Calculated properties

gaseous Zr(NCO)(OMe)3 (name: (isocyanato)trimethoxozirconium) was studied in ωB97X-D3(BJ), where its Hirshfeld charge on the Zr atom equals 0.90 e, its Hirshfeld charge on the isocyanato ligand equals -0.34 e and its Hirshfeld charge on each methoxo ligand equals -0.19 e.